| crystal | space group | system | theory | remark | result |
|---|---|---|---|---|---|
| Sc3Zr2TiCo6 | Cmmm | -1.2% biaxial strain in the (001) plane | DFT-r2SCAN | doubtful | cell parameter a 4.383 Å; unit-cell edge length b 13.15 Å; lattice parameter c 6.362 Å; ρ_calc 6.509 g cm⁻³; average nearest-neighbor distance ⟨d_NN⟩ 2.656 Å; shortest Ti–neighbor distance in the first coordination shell 2.627 Å |
| ZrSn2S3Se3 | P3m1 | ε_biax = -0.5% in the (0001) plane | r²SCAN+D3(BJ) | - | cell parameter a 3.726 Å; lattice parameter c 18.26 Å; ρ_calc 5.006 g cm⁻³; average nearest-neighbor distance ⟨d_NN⟩ 2.627 Å; shortest Se–neighbor distance in the first coordination shell 2.679 Å; d_max from Se to its first coordination shell 2.684 Å |
| ScIrGa2 | Cmcm | +3% uniaxial strain along [010] | DFT-r2SCAN | - | cell parameter a 4.185 Å; unit-cell edge length b 9.926 Å; lattice parameter c 6.488 Å; ρ_calc 9.281 g cm⁻³; average nearest-neighbor distance ⟨d_NN⟩ 2.615 Å; shortest Ga–neighbor distance in the first coordination shell 2.540 Å |
| SrHgSn | P63mc | +1% axial strain in the [0001] direction | DFT-r2SCAN | - | cell parameter a 4.918 Å; lattice parameter c 8.441 Å; ρ_calc 7.642 g cm⁻³; average nearest-neighbor distance ⟨d_NN⟩ 3.050 Å; shortest Sr–neighbor distance in the first coordination shell 3.334 Å; d_max from Sr to its first coordination shell 4.220 Å |